Crystal; Space group; System; Theory; Remark; Result
nitridated SiO2 on Si0.75Ge0.25(110) strained to Si; -; "O atom (bonded to 2 Si at 1.62 Å with an angle of 128°; 3.1 Å from the defect's centre; 2.1 Å into the amorphous SiO2 from the interface) at an N dangling bond (backed by two Si) with O in place of the N (charge 0; 0.1 Å into the amorphous SiO2 from the interface) in a stack"; HSE06 ΔSCF; "atoms' shifts narrowly missed their lab check; one small model of the interface"; ΔBE(O 1s) vs. the interior mean of defect-free amorphous SiO2 -0.31 eV
a-In-Zn-O (cation ratio In:Zn = 1:2); -; "O atom (bonded to 1 In and 3 Zn; 3.81 Å from the defect) at an O vacancy (charge +2; the missing O was bonded to 2 In and 2 Zn; nearest metals In at 2.4 Å, In at 2.4 Å, Zn at 2.5 Å, Zn at 2.5 Å and Zn at 2.8 Å)"; LAK on r2SCAN geometries; "such values missed their lab check; a learned potential made the glass; includes a lasting rearrangement of the glass"; ¹⁷O quadrupolar coupling constant C_Q -1.98 MHz
the product complex of the gas-phase protolysis Ni(CH2CHCH2)2 + CH3SH → Ni(CH2CHCH2)(CH3S) + CH3CHCH2; -; singlet; PBE0-D3(BJ)//ωB97X-D3(BJ); not checked against measurements; enthalpy minus the summed enthalpies of the isolated reactants, all at 298 K -70.2 kJ/mol
Mg/Mo co-substituted Pca2₁ ZrO2 (Mg on 3.12% of cation sites, Mo on 3.12% of cation sites); -; zero stress, single Zr30MgMoO64 SQS cell, homogeneous polarization switching with polar and spacer layers interchanged; HSE06 on r2SCAN+rVV10 geometries; "the band's highest image may be no saddle; another path to the same state is lower"; calculated electronic band gap (at the transition state) 3.69 eV
adsorbate-free Nb(110) surface; -; ordered monolayer of the carboxylic acid C9H18O2 (R-COOH → RCOO* + ½ H2, R = octyl), 3.72 molecules/nm², 2 per cell; rev-vdW-DF2; "not checked against measurements; a carboxylate has bent over, and binds through its carbon too"; "average reaction energy per adsorbate (uncoated surface and gas as reference, negative = favourable) -3.85 eV; area-normalized reaction energy with respect to the uncoated substrate and the vapor (negative values favorable) -14.3 eV/nm²"
Ir(CO)3 + CH3Cl abstraction channel of the gas-phase IrCl(CO)3 + CH3 reaction; -; -; r2SCAN-D4//ωB97X-D3(BJ); "the same calculation in ωB97M-V missed its lab check on activation energies; strong spin-orbit coupling is left out"; activation enthalpy at 298 K relative to the separated reactants on the doublet surface 55.2 kJ/mol
gaseous WO(OH)4; -; -; ωB97X-D3(BJ); -; electric dipole moment 3.22 D
gaseous WCl5(OEt); -; name: pentachloro(ethoxo)tungsten; binary-encounter-Bethe (BEB) theory on G0W0 levels//ωB97X-D3(BJ); not checked against measurements; "total electron-impact ionization cross section at 12 eV 0.648 Å²; total electron-impact ionization cross section at 15 eV 4.13 Å²; total electron-impact ionization cross section at 20 eV 11.2 Å²; total electron-impact ionization cross section at 30 eV 20.7 Å²; total electron-impact ionization cross section at 50 eV 28.2 Å²; total electron-impact ionization cross section at 70 eV 29.6 Å²"
a-In–Ga–Zn–O with cation ratio In:Ga:Zn = 1:4:1; -; "O atom (neighbours Ga at 1.85 Å (which has 4 O), Ga at 1.87 Å (4 O), In at 2.28 Å (6 O); 2.49 Å from the defect) at an O vacancy (charge 0; the missing O was bonded to 2 Ga and 1 Zn; nearest metals Ga at 1.6 Å, Zn at 1.7 Å, Ga at 2.2 Å, Ga at 2.6 Å and In at 3.3 Å), spectrum broadened by 1 eV, photon energies calibrated using the experimental ZnO peak"; r2SCAN with a full core hole; "such values missed their lab check; a learned potential made the glass"; "X-ray absorption onset E_onset at the O K edge (0.25 Mb criterion) 531.96 eV; O K-edge XAS centroid (528–548 eV) 538.56 eV; O K-edge XANES peak energy (peak 1 of 3) 534.1 eV; hν at the 2nd of 3 O K-edge absorption maxima 539.4 eV; E_peak (O K-edge absorption, peak 3 of 3) 542.6 eV"
bare GaN(10-10) surface; -; "reaction SiH2Cl2(g) → SiH2Cl* + Cl* (dissociative adsorption; SiH2Cl goes to the Ga atom and Cl to the N atom) at two top atoms that face each other across a trough (bare Ga and bare N), A = 1.32 nm² per surface cell"; transition-state theory on rev-vdW-DF2//r2SCAN+rVV10; "r2SCAN+rVV10 missed its lab check on barriers; a lower path may exist"; "log10 of the number of barrier crossings per second per free site from the gas at 1 Torr, 700 °C -8.6; log10 of the number of barrier crossings per second per free site from the gas at 1 Torr, 900 °C -6.8; log10 of the number of barrier crossings per second per free site from the gas at 1 Torr, 1100 °C -5.5; log10 of the rate constant in s⁻¹ from the adsorbed state at 700 °C -0.5; log10 of the rate constant in s⁻¹ from the adsorbed state at 900 °C 1.7; log10 of the rate constant in s⁻¹ from the adsorbed state at 1100 °C 3.2"
Mo in place of one Si atom in the top plane of the Mo/Si-terminated tetragonal MoSi2(110) surface; -; -; RPBE on rescaled rev-vdW-DF2 geometries; the same calculation in rev-vdW-DF2 missed its lab check on pure metals; "substitution energy of Mo for Si relative to bulk Mo and bulk Si 0.59 eV; seg. energy (ref. like site at depth 4.5 Å, negative favors this site) -2.40 eV"
bare InN(11-20) surface; -; "reaction Ga(C2H5)3(g) → Ga(C2H5)2* + C2H5* (dissociative adsorption; Ga(C2H5)2 goes to the N atom and C2H5 to the In atom) at two bonded surface atoms (bare In and bare N), A = 1.40 nm² per surface cell"; RPBE//r2SCAN+rVV10; r2SCAN+rVV10 missed its lab check on barriers; "activation barrier relative to the adsorbed state 0.15 eV; ETS relative to separated reactants -0.19 eV; energy barrier of the reverse step 0.38 eV"
cubic gallium monophosphide; -; V_{P}-Si_{Ga} associate, charge +1, spin 1/2, about Cs symmetry, nucleus: Si with 3 P at 2.29 Å, part of the defect and with the most spin; HSE06 hybrid DFT; "this charge is never the stable one; the isotropic part lacks core polarization"; "smallest-magnitude principal value of the ²⁹Si hyperfine tensor -578 MHz; ²⁹Si principal hyperfine coupling constant (intermediate in magnitude) -578 MHz; ²⁹Si principal hyperfine coupling constant of largest magnitude -693 MHz"
wurtzite AlN; P63mc; interstitial Au, charge +1; r2SCAN meta-GGA; rough, as an atom is too loosely held to be harmonic; "Au–N stretching force constant for the nearest N atom 22.4 eV/Å²; bond-stretching force constant between gold and its 2nd closest nitrogen atom 13.2 eV/Å²; Au–Al stretching force constant for the nearest Al atom 15.6 eV/Å²; bond-stretching force constant between gold and its 2nd closest aluminum atom 9.9 eV/Å²"
wurtzite BeO; P63mc; F on O's site next to a vacancy of O, charge -1, atom: O with 3 Be at 1.57 to 1.58 Å, 2.6 Å from the defect; r2SCAN meta-GGA; leaves out electrons in basins with no nucleus; "O Bader charge q (ground state) -1.69 e; O Bader charge variation ΔQ with respect to the perfect lattice 0.03 e"
monoclinic zirconium(IV) oxide; P21/c; As_{O} defect, O site, CN = 4 (Zr), d_avg = 2.21 Å, M = 1 μB (q = +4), 0 μB (q = +3); HSE06 hybrid DFT; "it has rearranged away from the named sites; one charge is never the lowest (negative U); the host also self-traps holes; such energies were too low in their lab check"; "classical (Franck-Condon) emission energy for radiative hole capture at charge +3 0.81 eV; vertical photoionization energy for hole emission from charge state +4 2.54 eV"